Simulation summary

r²SCAN+SOC predicts that ordered In2Se0.5S0.5 (No. 166) (pressure: 2 GPa) has a density of states within about 0.4 eV of the Fermi level of 0.321 states/eV per atom.

GW (G0W0@HSE06) gives C18H14O2Se2 (P-1) (+0.75% biaxial strain in the (010) plane) a calculated band gap of 2.27 eV.

r2SCAN meta-GGA predicts that CaGdSeS (P4mm) (remark: not the ground state) has a lowest optical phonon at the zone centre (negative if imaginary) of 53.92 cm⁻¹.

DFT (PBEsol) gives KMgCuTe2 (P2/c) a formation energy of -0.61 eV per atom.